First-principles data

PBEsol+DMFT run on Sr2TiTaO6 (space group No. 225), neutral missing O atom, simulation box of 30 atoms finished: maximum long-time d-shell magnetic moment in the paramagnetic phase = 0.343 Bohr magnetons, maximum short-time (τ = 0) d-shell moment = 1.349 Bohr magnetons